DFT results

We ran PBE on V2CoNiSi8 in R3m, no. 160 and found that its density is 4.361 g/cm³, its mean distance to the nearest neighbour is 2.356 Å, its lattice constant a is 3.650 Å, its lattice constant c is 43.98 Å and its mean distance from the V site to its 8 nearest neighbours is 2.560 Å.
We ran PBEsol on TiZrO4 in Cmmm and found that its density is 4.895 g/cm³, its mean distance to the nearest neighbour is 1.982 Å, its lattice constant a is 6.631 Å, its lattice constant b is 6.697 Å, its lattice constant c is 3.103 Å and its mean distance from the Ti site to its 6 nearest neighbours is 1.976 Å. As measured, TiZrO4 (orthorhombic, Pbcn) has a density of 5.15 g/cm³ (theoretical density from unit cell).
We ran r²SCAN+D3(BJ) on Ga2B2N3P in P3m1 and found that its density is 4.166 g/cm³, its mean distance to the nearest neighbour is 1.875 Å, its lattice constant a is 2.620 Å, its lattice constant c is 15.69 Å and its mean distance from the Ga site to its first shell of neighbours is 2.546 Å.
We ran PBEsol on Cd4Ga2O7 in P6_3/mmc, no. 194 and found that its density is 6.536 g/cm³, its mean distance to the nearest neighbour is 2.088 Å, its lattice constant a is 3.370 Å, its lattice constant c is 36.22 Å and its mean distance from the Cd site to its 4 nearest neighbours is 2.161 Å.